orthorhombic Li-Sr-Co-Al compound Li7SrCo10Al12 (Amm2) was studied in r2SCAN meta-GGA, where its energy of formation equals -0.35 eV per atom.